Calculated properties

1. gaseous AuMe(PMe3), name: methyl(trimethylphosphine)gold: G0W0@ωB97X-D3(BJ)//ωB97X-D3(BJ) (remark: not checked against measurements) electron binding energy of occupied level 1, numbered downward from the highest with degenerate levels taken together 8.2 eV, electron binding energy of occupied level 2, numbered downward from the highest with degenerate levels taken together 9.2 eV, electron binding energy of occupied level 3, numbered downward from the highest with degenerate levels taken together 9.9 eV, electron binding energy of occupied level 4, numbered downward from the highest with degenerate levels taken together 10.0 eV, electron binding energy of occupied level 5, numbered downward from the highest with degenerate levels taken together 12.5 eV, electron binding energy of occupied level 6, numbered downward from the highest with degenerate levels taken together 12.7 eV
2. aminated monoclinic HfO2(001) with 3.8 × 10¹⁴ cm⁻² bridging NH2 and 3.8 × 10¹⁴ cm⁻² bridging OH, Co atom (in C7H5CoO2; bonded to 7 C) of reacted CoCp(CO)2 (turned into C7H7CoNO2 (with NH2 from the slab, on Hf)), coverage 0.95 per nm²: PBEsol ΔSCF on r²SCAN+rVV10 geometries (remark: not checked against measurements; the surface is metastable, as it has a lower form; other products may be lower; less sure for a transition metal in a compound) Co 2p3/2 core-level shift relative to Co bonded to 7 C in gas-phase CpCo(CO)2 -2.40 eV
3. (10-10) slab in vacuum with 6 cation layers cleaved from bulk wurtzite AlN (space group P6_3mc), 3×2 cell, bare, doped with 1 Lu for Al per 92 Å² cell, dopants in the second cation layer: r²SCAN+rVV10 (remark: not checked against measurements) mean doping-induced bond-vector change in cation layer 1 from the dopant-side face 0.08 angstrom, mean doping-induced bond-vector change in cation layer 2 from the dopant-side face 0.07 angstrom, mean doping-induced bond-vector change in cation layer 3 from the dopant-side face 0.02 angstrom, mean doping-induced bond-vector change in cation layer 4 from the dopant-side face 0.00 angstrom, mean doping-induced bond-vector change in cation layer 5 from the dopant-side face 0.00 angstrom, mean doping-induced bond-vector change in cation layer 6 from the dopant-side face 0.00 angstrom
4. a-InGaZnO (In:Ga:Zn = 2:1:3), Zn atom (bonded to 5 O; 3.57 Å from the defect) at an O vacancy holding two H (charge +2; as one H on metal and a hydroxyl; the missing O was bonded to 3 In and 1 Zn; nearest metals In at 2.0 Å, Zn at 2.3 Å, In at 2.4 Å, In at 2.8 Å and Zn at 2.8 Å): LAK on r²SCAN geometries (remark: such values missed their lab check; a learned potential made the glass; the sign means little, as η is near 1) ⁶⁷Zn quadrupole coupling constant (C_Q) -15.0 MHz